DFT results

bare W(110) versus amorphous HfO2 with 6.7 OH per nm², initial uptake of WF6 with no inhibitor, precursor at 10 Pa / transition-state theory on optB88-vdW//r²SCAN+rVV10 (no better than guessing on published processes) (remark: r2SCAN+rVV10 missed its lab check on sticking probabilities; first steps on ideal surfaces, not a film's selectivity; one patch of a glass that a learned potential made; this approach missed its lab check on selectivity; uptake on HfO2 may be too high) / log10[uptake rate on W(110) / uptake rate on HfO2] at 250 °C: 0.0 / log10[uptake rate on W(110) / uptake rate on HfO2] at 400 °C: 0.0 / log10[uptake rate on W(110) / uptake rate on HfO2] at 550 °C: 0.0